Calculated properties

HfTiTaNbN4 in P2, No. 3, (2,2) superlattice
functional: DFT (PBEsol)
formation energy: -1.6 eV/atom